Computed values

compound & space group & system & functional & remark & ω$_{max}$(Γ) [cm^-1] \\
\hline
LaH$_2$F & P6/mmm, hexagonal & - & DFT-PBEsol & without LO-TO splitting & 1122 \\
SnSi$_2$C$_3$ & P3m1, trigonal & - & DFT-PBE & without LO-TO splitting & 855 \\
CoNiCu & Imm2, orthorhombic & - & EAM (force field) & without LO-TO splitting & 266 \\
AuGaTe$_2$ & R$\bar{3}$m, rhombohedral & - & PET-OMat-S (machine-learned potential) & without LO-TO splitting & 122 \\
RbCaInP$_2$ & P$\bar{4}$m2, tetragonal & (001)-plane biaxial strain: -2.4% & MACE-MPA-0 (machine-learned potential) & without LO-TO splitting & 283 \\
Ba3Ti2SnO9 & Cm & - & MACE-MPA-0 (machine-learned potential) & without LO-TO splitting & 722 \\
SnHfO$_4$ & Cmmm, orthorhombic & - & DFT-PBEsol & without LO-TO splitting & 762 \\
rock-salt vanadium monocarbide & - & at 12 gigapascals & MACE-MPA-0 (machine-learned potential) & without LO-TO splitting & 507 \\